First-principles data

| compound | system | functional | remark | segregation energy vs. lowest-energy bulk site in Cu (E_seg < 0: bound) [eV] |
|---|---|---|---|---|
| interstitial O solute at the asymmetric 52.2° Σ75 (3 4̄ 0)/(2 1̄1 10) boundary in fcc Cu | site ranked 31 of 96 from the most stable by a learned potential, 1.04 solute atoms per nm² | RPBE | not checked against measurements | -0.69 |